Calculated properties

With r2SCAN+rVV10, we obtain for the band of the antisymmetric deformation of CH3 bonded to N (mixed with the umbrella of CH3 bonded to N; the lower in wavenumber of 2 such; 3 modes per cell) at the reacting site after the step Si-H* + Hf(NEtMe)4 → Si-Hf(NEtMe)3* + HNEtMe on H-terminated Si(111) (one H per surface Si atom) (1.2 nm² surface cell) (remark: not checked against measurements; this method's intensities are noisy on Si and Ge, and weak ones by twofold or more; the product may have lower forms) an integrated IR absorption intensity per cell, polarised along the surface normal of 8.0 km/mol. Calculations on the band of the O-C stretch of CH3 bonded to O (mixed with the bend of OH bonded to Si; skeletal bend at Si bonded to C and three O; 2 modes per cell) at the reacting site after the step O-H* + Si(nPr)(OMe)3 → O-Si(nPr)(OMe)2* + MeOH on amorphous SiO2 with 4.1 OH per nm² (1.5 nm² cell) with r2SCAN+rVV10 (remark: not checked against measurements; one small patch, and a learned potential made the glass; the product may have lower forms) yield an integrated IR absorption intensity per cell, polarised along the surface normal of 77 km/mol. Calculations on the band of the bend of OH bonded to two Al (mixed with the rock of CH3 bonded to Si; the 3rd highest in wavenumber of 3 such; 2 modes per cell) at the reacting site after the step O-H* + SiMe3Cl → O-SiMe3* + HCl on hydroxylated α-Al$_2$O$_3$(0001) surface with 15.3 bridging OH groups per nm² (1.4 nm² surface cell) with PBEsol (remark: not checked against measurements; the product may have lower forms; rough, from few k-points) yield an infrared band strength per cell, summed over the two in-plane axes of 120 km/mol. With rev-vdW-DF2, we obtain for the band of the Ge-H stretch of GeH bonded to Ge and two Si (mixed with the Ge-H stretch of GeH bonded to two Ge and Si; 2 modes per cell) on Si0.5Ge0.5(100), with OH on each dimer's Si and H on its Ge, on alternate sides of the row (1.2 nm² cell) (remark: not checked against measurements; one random arrangement of the alloy) an integrated IR absorption intensity per cell, polarised along the surface normal of 44 km/mol. With PBEsol, we obtain for the band of the N-H stretch of hydrogen-bonded NH bonded to two Si (one mode per cell) at the reacting site after the step N-H* + SiH3(NiPr2) → N-SiH3* + HNiPr2 on β-Si$_3$N$_4$(0001) covered with NH$_2$ (6.0 nm⁻²) and NH (6.0 nm⁻²) (1.5 nm² surface cell) (remark: not checked against measurements; the product may have lower forms; rough, from few k-points) an infrared band strength per cell, summed over the two in-plane axes of 1000 km/mol.